Simulation summary

HSE12 gives Cr3Si-type trimolybdenum silicide a density of states within about 0.4 eV of the Fermi energy of 0.353 states/eV per atom.